## SiO₂(101) surface (α-cristobalite) bearing 4.9 OH/nm² as single silanols, reaction O-H* + O-AlCl2* → (O)2AlCl* + HCl (later ligand exchange; following O-H* + AlCl3 → O-AlCl2* + HCl; the grafted Al is bonded to one O and one OH of the surface), 1.63 nm² slab cell
ωB97M-V//r2SCAN+rVV10 results
remark: r2SCAN+rVV10 missed its lab check on barriers; a lower path may exist
activation barrier: 1.32 eV
reverse activation energy from the adsorbed products: 0.11 eV
max(Ej − Ei) over all states i and later states j of the reaction path, including the desorbed state: 1.43 eV

## bare Si(100), with buckled dimers (p(2×2)), etch step CH2F2(g) → CH2F (on 1 Si) + F (on 1 Si) (CH2F2 breaking its C-F bond), 1.18 nm² cell
rev-vdW-DF2//r2SCAN+rVV10 results
remark: not checked against measurements
barrier height ΔE‡ above the adsorbed pre-reaction complex: 0.22 eV
barrier height relative to the separated reactants: -0.02 eV
reverse barrier: 2.83 eV
Ea,overall (largest value of later-state energy minus earlier-state energy): 0.22 eV